{"formula": "InCl3 (indium(III) chloride)", "case": "2D slab", "xc": "HSE03", "electron affinity χ [eV]": 3.88}